DFT results

NaIrSe2 [R-3m] was studied in r²SCAN, where its m_h* (harmonic average over directions) equals 0.984 m_0.
Within SOGGA11, corundum-type vanadium trioxide [R-3c] (+0.8% uniaxial strain along [0001]) is found to have a magnetic moment per atom of 0.46 μ_B/atom.
Within r²SCAN, SbVO4 [C2] is found to have a ⟨ε_∞⟩ of 4.252 and a directionally averaged long-wavelength refractive index of 2.062.
PdFe4Ta [F-43m] was studied in HSE06, where its magnetic moment per atom equals 1.70 μ_B/atom.
BiOsSb [Pmn21] was studied in TASK, where its m_h* (harmonic average over directions) equals 0.417 m_0.
HfPtPdAu [I-4m2] was studied in PET-OMAD-S (machine-learned potential), where its cell volume per atom equals 16.3 Å3/atom.
Within HSE06, Al2Sc6O [Fm-3m] (remark: doubtful: it includes the strain energy of another functional's geometry) is found to have a formation energy from the elements of -0.93 eV/atom.
Within PET-OMat-S+D3(BJ) (machine-learned potential), SrCaO2 [P4/mmm] is found to have a cell volume per atom of 15.6 Å3/atom.